Task: estimate the vdW-DF-cx result for MgY4Se7 (Cm, no. 8).
Answer: hole effective mass mh* harmonically averaged over directions 0.509 m_e